DFT results

RS-DDH run on 4H-GeC finished: computed smallest direct gap = 4.151 eV